Calculated properties

Calculations on rhombohedral LaIr3 (#166) (at 8 GPa) with r2SCAN meta-GGA yield a volumetric change of -3.579 %.
Calculations on Dy2IrNi (Fm-3m) (+1% uniaxial strain along [001]) with r2SCAN meta-GGA yield a largest single-site spin moment (m_max) of 4.695 μB.
Calculations on monoclinic AlInN2 (#10) (P2/m-ordered, unlike-pair fraction 56%) with PET-OMAD-S (machine-learned potential) yield a total energy with respect to the Pm configuration with 44% unlike-atom pairs of 11.24 meV per atom.
Calculations on TiAl2 (Cmmm) (-3.6% biaxial strain in the (001) plane) with DFT (PBEsol) yield a density of states within about 0.2 eV of the Fermi energy of 0.405 states/eV per atom, an energy difference ΔE with respect to the unstrained lattice of 31.08 meV per atom and an average in-plane stress (tensile positive) of -9.361 GPa.